Computed values

| Crystal | Space group | System | experiment | Theory | Remark | ΔEf [eV per atom] |
|---|---|---|---|---|---|---|
| Ti4In | Immm | - | - | BLYP | doubtful: it includes the strain energy of another functional's geometry | -0.01 |
| BaSr2Fe2SnO9 | P-3m1 | - | - | HSE06 | - | -2.07 |
| iodide of Millon's base (Hg2NI) | - | - | - | LDA | doubtful: it includes the strain energy of another functional's geometry | 0.07 |
| Lu2TaNbO8 | P2 | - | - | r2SCAN | - | -3.51 |
| Ge3S2I2 | C2/m | - | - | r2SCAN+rVV10 | - | -0.37 |
| Mg5Se4Te | I-4m2 | - | - | rVV10 | - | -1.18 |
| silver monochloride | P42/mnm | - | AgCl (Fm-3m): formation enthalpy -127.1 kJ/mol (298 K) | PBEsol | - | -0.39 |
| Zr2TiTe6 | C2/m | free-standing 2D crystal, 1 layer thick | - | rMS-RPBEl | doubtful: it includes the strain energy of another functional's geometry | -0.87 |
| C14 YRu2 | - | - | - | MS1 | doubtful: it includes the strain energy of another functional's geometry | -0.30 |
| Ti4Ir2Co4NiPtAl4 | I-42m | - | - | PBEsol | - | -0.76 |
| Ca4Ir4Ru3Au | P2/m | - | - | PBEsol | - | -0.22 |
| Ti4InBiN2 | P-6m2 | - | - | r2SCAN | - | -1.06 |